Q: What does r2SCAN+rVV10 give for the reaction O-InMe2* + glycol → O-InMe(OCH2CH2OH)* + CH4 (co-reactant's ligand exchange; following O-H* + InMe3 → O-InMe2* + CH4; the grafted In is bonded to one O and one OH of the surface) on α-cristobalite SiO2(101) with 4.9 single silanols per nm² (1.63 nm² cell)?
A: The highest occupied level of the slab relative to the vacuum level after the reaction and removal of any gaseous product is -6.47 eV, the E_LUMO − E_vac of the slab after reaction, with any gaseous byproduct removed is -1.69 eV and the net change over the step in the simulation cell's out-of-plane dipole (positive outwards, initial surface to final surface, any gas-phase product removed) is 0.29 e Å.

Q: What does PBEsol ΔSCF on r2SCAN+rVV10 geometries give for an O atom (in CO; bonded to C) of reacted CO (inserted into a surface Si-Si bond) on adsorbate-free Si(111) (2×2) surface with adatoms and rest atoms (adsorption density 0.65 nm⁻²) (remark: the real surface's full reconstruction is left out; other products may be lower; less sure, as electrons probably drifted into a level that the hole pulls down)?
A: The O 1s BE (vs. E_vac of the adsorbate-free surface, one-point calibration to experiment) is 535.92 eV.

Q: What does HSE06 give for Ca on Si's site in 4H-SiC (space group P63mc) (4H polytype, charge -1, spin 1/2, on the quasi-cubic site of Si, about Cs symmetry, nucleus: C with 4 Si at 1.87 to 1.89 Å, 2.91 Å from the atom with the most spin, mean of 2 alike)?
A: The isotropic HFCC for ¹³C is 3.51 MHz, the axial component b of the carbon-13 hyperfine tensor (A∥ = a + 2b) is 1.70 MHz, the spin density integrated over the atom's Voronoi cell is 0.011 electrons, the net s-electron spin within the atom's projector augmented-wave sphere is 0.001 electrons and the spin-up minus spin-down p occupation in the atom's PAW sphere is 0.006 electrons.

Q: What does PBEsol give for Nb diffusion along the Σ7 (321)[-111] symmetric tilt grain boundary in bcc Mo (remark: the same calculation in r2SCAN missed its lab check)?
A: The energy of substitutional Nb relative to the lowest-energy Nb configuration there is 0.00 eV, the relative energy of the substitutional Nb–vacancy pair on Mo sites, referenced to the most stable Nb state there is 1.43 eV and the excess energy of interstitial or interstitialcy Nb over the most favorable Nb state there is 1.67 eV.

Q: What does rev-vdW-DF2 give for the reaction chd* → cyclo[CH2CHCHCHCHCH]* + H* on Ru(0001) precovered with 4.9 C2H5 per nm² (1.02 nm² cell, chd: 1,3-cyclohexadiene) (remark: this method missed its lab check on clean surfaces' barriers; the layer has a lower arrangement that the search missed; the layer rearranges into a higher form than its reference, and a lower one may exist; the search may have missed a lower arrangement of the layer)?
A: The ETS − EIS, with the adsorbed reactant as initial state is 0.26 eV and the coverage-induced shift of the transition-state energy from its clean-surface value, both relative to the gas phase is 1.92 eV.

Q: What does r2SCAN molecular dynamics give for one impact of a neutral 25 eV N atom on bare monoclinic HfO2(-111) (incident along the normal, on a line that passes 0.80 Å from O 1.2 Å below the top and 1.59 Å from Hf 1.2 Å below the top, slab at 0 K, depths below the host's highest atom, negative above it) (remark: one trajectory, not a mean)?
A: The depth of the impinging particle after 0.5 fs of simulation time is -2.61 Å, the depth of the impinging particle after 3.9 fs of simulation time is -1.98 Å, the depth of the impinging particle after 7.3 fs of simulation time is -1.35 Å, the depth of the impinging particle after 10.7 fs of simulation time is -0.72 Å, the depth of the impinging particle after 14.1 fs of simulation time is -0.10 Å and the depth of the impinging particle after 18.1 fs of simulation time is 0.59 Å.

Task: estimate the r2SCAN+rVV10//rev-vdW-DF2 result for N2H4(ads) → NH2NH(ads) + H(ads) on acetylacetonate-covered Ir(211) (1.6 ligands/nm²) (1.82 nm² cell, acac: acetylacetonate) (remark: the same calculation in rev-vdW-DF2 missed its lab check on clean surfaces' barriers; the layer rearranges into a higher form than its reference, and a lower one may exist; the layer has a lower arrangement that the search missed; the layer rearranges into a lower form than its reference; the search may have missed a lower arrangement of the layer).
Answer: ETS − EIS, with the adsorbed reactant as initial state 0.76 eV and reverse activation barrier from the separately adsorbed products 1.12 eV

Task: estimate the r2SCAN+rVV10 + harmonic transition-state theory on rescaled r2SCAN geometries and vibrations result for interstitial F (F(i)) diffusion in hexagonal Ti2AlN (space group P63/mmc) (along the fastest axis, which lies in the (001) plane, F2 pressure of 1 bar, dilute-solution approximation, ignoring compound phases) (remark: not checked against measurements; one saddle of the network is mostly a move of host atoms, with an assumed prefactor; beyond the dilute limit, so only a formal value).
Answer: log10 P (permeability in atoms/m/s, T = 100 °C) 38.9, log10 P (permeability in atoms/m/s, T = 400 °C) 29.7 and log10 P (permeability in atoms/m/s, T = 800 °C) 25.5

Task: estimate the r2SCAN+rVV10 result for the etch step (*Ge)GeF3 + F2(g) → *GeF + GeF4(g) (F2 breaking the last Ge-Ge back bond; once the site has reacted with 2 HF) on Ge(111):H (1 H per top Ge) (in-plane cell area of 1.25 nm²) (remark: may include the relief of strain in an etched pit).
Answer: ZPVE term in ΔEr (sep. reactants → sep. products) 0.04 eV

Task: estimate the rev-vdW-DF2 result for the decomposition of surface-bound N2H4 to surface-bound NH2NH and H on Rh(111) with 11.9 coadsorbed F atoms per nm² (A = 1.01 nm²) (remark: a lower path, on which other bonds change too, may exist).
Answer: N–H distance in the transition state, breaking bond 1.66 Å, modulus of the imaginary harmonic frequency of the transition structure on a rigid slab 1081 cm^-1, net atomic Bader charges summed over the adsorbate in the transition state 0.46 e and ZPE correction to the forward barrier -0.27 eV

Task: estimate the r2SCAN result for an O atom (bonded to 2 Ga and 1 Zn; 3.35 Å from the defect) at an O vacancy (charge 0; the missing O was bonded to 2 In and 1 Ga; nearest metals In at 1.3 Å, In at 1.8 Å, Ga at 2.9 Å, Zn at 3.3 Å and Zn at 3.5 Å) in amorphous multicomponent oxide with In, Ga and Zn cations in a mole ratio of 1:3:2 (remark: not checked against measurements; a learned potential made the glass; with the core hole its sign may differ).
Answer: initial-state contribution to the O 1s binding energy shift from the average over O atoms in the defect-free film -0.16 eV and O 1s binding energy shift in the initial-state approximation, relative to the same atom without the defect 0.08 eV

Task: estimate the optB86b-vdW on r2SCAN geometries result for Sb migration by the vacancy mechanism in Ni2Al3 (space group P-3m1) (starting from Sb on Ni's site and a vacancy of Ni, whose lowest pair has Sb moved to Al's site) (remark: not checked against measurements; may not be converged with the cell's size; the host rearranges differently round the pair and the lone vacancy).
Answer: vacancy–solute binding energy, positive for attraction 1.46 eV

Q: What does r2SCAN+rVV10 give for the reaction GeH4(g) + H* → GeH3* + H2(g) (exchange with a surface group; the molecule's H atom bonds to the surface group's H atom, and the rest of the molecule stays on the surface) at a surface N adatom on H-terminated AlN(0001)-(2×2) with N adatoms (surface supercell of 1.00 nm²) (remark: not checked against measurements; the product isn't quite the equation's)?
A: The activation energy of the reverse reaction starting from the adsorbed products is 0.26 eV.

Q: What does r2SCAN with half a core hole give for an O atom (neighbours In at 2.07 Å (which has 4 O), Zn at 2.08 Å (4 O), In at 2.16 Å (6 O), In at 2.21 Å (6 O)) in amorphous multicomponent oxide with In, Ga and Zn cations in a mole ratio of 3:1:1 (pristine, quenched model 7, 1 eV broadening, energies calibrated against the measured ZnO peak) (remark: not checked against measurements; a learned potential made the glass)?
A: The peak absorption cross section at the oxygen K edge (1st peak out of 3) is 1.20 Mb, the O K-edge XAS intensity at the top of peak 2 of 3 (as a cross section) is 0.78 Mb and the absolute height of the 3rd of 3 oxygen K-edge absorption peaks is 0.80 Mb.

Q: What does r2SCAN+rVV10 on rescaled rev-vdW-DF2 geometries give for outward O diffusion at CoSi(100) (Co/Si termination) (adsorbate density 10.3 O nm⁻² (8/cell), subsurface-to-surface path of the weakest-bound atom between its lowest-energy sites, initial depth up to 2.15 Å, remaining adsorbates on the surface) (remark: not checked against measurements; the slab may have a lower magnetic state; the highest saddle may be that of a move along the surface; the saddle leads to a state with another adatom moved)?
A: The effective barrier for the overall process, ZPE not included is 0.35 eV.

Task: estimate the HSE06-D3(BJ)//r2SCAN+rVV10 result for the ligand transfer O* + Hacac → O-H* + acac*, which hands acac to a top W atom (originally bonded to 5 O) on clean m-WO3(001) (cell area 1.08 nm²) (remark: not checked against measurements; a higher saddle may lie on the way; a lower path may exist; its electronic state is in doubt; the saddle covers only part of the step; the saddle may be that of another motion).
Answer: activation energy Ea, referenced to the adsorbed state 4.28 eV, transition state energy with respect to the separated reactants 3.11 eV and overall barrier (largest rise from any state to a later one) 4.28 eV

Task: estimate the r2SCAN result for As on O's site in α-Al2O3 (space group R-3c) (net spin 0 μB at charge +5 and 1 μB at charge +4) (remark: it has rearranged away from the named sites; an unsure charge correction; this method missed its lab check).
Answer: transition level ε(4+/5+) measured from the VBM 1.39 eV and transition level ε(4+/5+) measured down from the CBM 5.76 eV

Task: estimate the ωB97M-V/SMD//B3LYP-D4 result for the aqueous oxidation of the Si-As bond of SiH2(OH)-AsH2 (a cluster model of arsenic-doped silicon) by peracetic acid with HF (3 more H2O in the explicit shell, preassociated etchant at 1 mol/L, alternative to the lowest route, oxidation via several elementary steps) (remark: this method missed its lab check; rough, as a constrained structure stands in for a saddle).
Answer: ΔG‡(25 °C, largest rise from reactants or any earlier minimum) 90.3 kJ/mol

Task: estimate the HSE06 on r2SCAN+rVV10 geometries result for a free-standing (100) film of 6 cation layers cut from non-polar orthorhombic (Pbcn) ZrO2 (indexed on a 5.0 × 5.6 × 5.2 Å cell, with 2 H2O taken up on each face per 29 Å² cell) (remark: the same calculation in r2SCAN+rVV10 missed its lab check; the Pbcn crystal isn't quite a minimum; the bare film is only metastable).
Answer: ΔE_ads per H2O vs. the bare slab (exothermic if negative) -1.800 eV

Q: What does RPBE//rev-vdW-DF2 give for the reaction SiF4* → SiF3* + F* on Si-terminated Mo5Si3(110) (remark: not checked against measurements)?
A: The ΔE_rxn (species adsorbed separately) is -0.09 eV.

Task: estimate the r2SCAN result for a Sn(Hf) center in hafnon (HfSiO4) (total magnetic moment 0 μB for q = 0 and 1 μB for q = -1) (remark: one charge is never the lowest (negative U); such values missed their lab check).
Answer: PL band width W(0 K) for hole capture by the -1 state 0.63 eV

Task: estimate the r2SCAN result for W substituting for Al at the (211) twin boundary in θ-CuAl2 (most stable site, solute coverage of 1 atom per 0.74 nm²).
Answer: r_min(W–Al) measured from the solute 2.60 Å, r_min(W–Cu) measured from the solute 2.71 Å, Bader charge of the tungsten solute -1.52 e and volume of the Voronoi polyhedron around the W solute 15.3 Å^3

Task: estimate the HSE06 result for V_O near the a-La2O3/a-HfO2 interface (distance to interface 1 = 3.5 Å, in a-La2O3, La coordination number 4) (remark: one site in one model; the glass itself may hold the carrier; a lower electronic state wasn't relaxed; includes a wider rearrangement of the stack; not converged with the cell's size; this method missed its lab check; includes rebonding).
Answer: mass-weighted distortion ΔQ (0/-2) 16.3 amu^½ Å

Q: What does PBE0-D3(BJ)/SMD//B3LYP-D4 give for the aqueous cleavage of the Si-O bond of Si(CH3)2-O in the ring Si(CH3)2O(SiH2O) (a cluster model of a low-k organosilicate) by water (helped by H3PO4) (3 extra explicit H2O, [etchant] = 1 M, associative pathway) (remark: this method missed its lab check; in ωB97M-V/SMD it lies below a neighboring minimum, so is no barrier from that side)?
A: The Gibbs free energy of the first transition state (Si-O bond formation) relative to the separated reactants at 25 °C is 32.8 kJ/mol.

Task: estimate the optB88-vdW on rev-vdW-DF2 geometries result for an ordered monolayer of the thiol C12H26S (R-SH → RS* + ½ H2, R = dodecyl) on bare (110)-oriented RuAl surface (molecules packed at 3.99 per nm², 1 to a cell) (remark: not checked against measurements; r2SCAN+rVV10's magnetism here may be an artefact; noisy by about 0.05 eV).
Answer: surface work function prior to functionalisation 4.92 eV

Q: What does r2SCAN+rVV10 give for the reaction CuBr* → Cu vacancy + CuBr(g) at a top Cu atom (originally bonded to 3 Cl) on (110)-oriented CuCl surface (cell area 1.60 nm²) (remark: not checked against measurements; the whole slab distorted, so it may not be the real surface)?
A: The desorption energy of the volatile etch product is 3.06 eV.

Task: estimate the r2SCAN result for a Zn atom (bonded to 4 O at 1.89 to 2.05 Å) (the lower in coupling of 2 such) in a-GaZnO (Ga:Zn = 1:1) (quenched structure 3, no defects) (remark: such values missed their lab check; a learned potential made the glass).
Answer: ⁶⁷Zn quadrupolar coupling constant C_Q -23.2 MHz and EFG tensor asymmetry 0.82

Q: What does ωB97X-D3(BJ) give for the gas-phase protolysis Ru(EtCp)(dmpd) + HI → Ru(dmpd)I + EtCpH (EtCpH: 1-ethylcyclopentadiene, dmpd: 2,4-dimethylpentadienyl)?
A: The Ru–I internuclear separation for the new bond in the first-listed product is 2.55 Å, the MBO of the newly formed Ru–I bond in product 1 is 0.96, the Ru Hirshfeld charge (first product) is 0.33 e, the H-C bond length in the second product (bond formed by the reaction) is 1.11 Å and the Mayer bond order between the newly bonded H and C atoms in the second product is 0.92.

Q: What does r2SCAN+rVV10 give for Si adatom on freestanding monolayer 1T-PtSe2 (remark: depends on the cell's size; the same atoms are lower as another defect; not checked against measurements)?
A: The formation energy when neutral (from diamond-structure Si) is 1.23 eV.

Q: What does HSE06 give for a near-interfacial As vacancy in the Al2O3/InAs(001) heterostructure (In-terminated substrate) (2.0 Å into the InAs from interface 1, the upper cation-terminated (001) face of InAs against Al2O3, at a site bonded to 4 In, Fermi level at the VBM of InAs, against grey As) (remark: one site in one model; includes a wider rearrangement of the stack; not checked against measurements)?
A: The E_form(q = -2) is 4.75 eV.

Task: estimate the HSE06 on r2SCAN geometries result for a Ga atom (neighbours O at 1.88, 1.95, 1.99, 2.01 and 2.04 Å; nearest metal Ga at 2.96 Å; 1.82 Å from the defect) at an O vacancy (charge +1; the missing O was bonded to 3 Ga; nearest metals Ga at 1.8 Å, Ga at 1.9 Å, Ga at 2.2 Å, Zn at 2.8 Å and Ga at 3.5 Å) in amorphous In-Ga-Zn oxide (In:Ga:Zn = 1:2:1) (remark: not checked against measurements; a learned potential made the glass; this method's Ga and In couplings were 30 to 70% too small in two measured radicals; the isotropic part lacks core polarization; this form is never the stable one in HSE06).
Answer: Fermi contact term of the ⁶⁹Ga nucleus 97.0 MHz, smallest-magnitude ⁶⁹Ga A-tensor principal value 82.0 MHz, gallium-69 principal hyperfine parameter A of intermediate magnitude 83.0 MHz and largest-magnitude principal component of the gallium-69 hyperfine interaction 127 MHz

Task: estimate the DD-RSH-CAM result for an Ar(i) center in cubic Sc2O3 (remark: the carriers may be the host's own; a lower state may be missing; this method missed its lab check).
Answer: lowest stable defect charge state -2 e